Calculated properties

L21 LaAg2In, (211)-oriented surface; r2SCAN; E_vac − EF 3.35 eV
orthorhombic NiRh2Te2 (Ibam), (010)-oriented surface, spin polarisation off; r2SCAN; E_vac − EF 4.53 eV
ThNi3B (Imma), (121) surface, no spin; r2SCAN+rVV10; E_vac − EF 4.01 eV
rhombohedral Pd4Zn (R-3m), (01-12)-oriented surface; r2SCAN; E_vac − EF 4.88 eV
orthorhombic ZrCoAs (Pnma), (101)-oriented surface; r2SCAN; E_vac − EF 3.41 eV
cubic Nb6OsPd (Pm-3), (210)-oriented surface; r2SCAN; E_vac − EF 4.09 eV
L12 YIn3, (211)-oriented surface; LDA; E_vac − EF 3.98 eV
tetragonal Hf2Ni2Pd (P4/mbm), (110)-oriented surface, spin polarisation off; r2SCAN; E_vac − EF 3.98 eV
SrMg4Sn2 (P42/mnm), (221) surface; r2SCAN; E_vac − EF 3.69 eV
tetragonal Cr4Re (I4/m), (501)-oriented surface; r2SCAN; E_vac − EF 4.11 eV
tetragonal ZrTe4 (P4/mcc), (110)-oriented surface; r2SCAN+rVV10; E_vac − EF 4.60 eV
hexagonal ScZrSn (P63/mmc), (21-30)-oriented surface; r2SCAN; E_vac − EF 3.69 eV
tetragonal LaAgSb2 (P4/nmm), (101)-oriented surface; r2SCAN+rVV10; E_vac − EF 4.50 eV
rhombohedral Zr5As2Te4 (R-3m), (0001)-oriented surface; vdW-DF3-opt2; E_vac − EF 5.24 eV
monoclinic ordered Ta2.5Nb2.5Mo (C2/m), (311)-oriented surface; r2SCAN; E_vac − EF 4.66 eV
YCoAl2 (Cmcm), (130) surface, no spin; r2SCAN; E_vac − EF 3.62 eV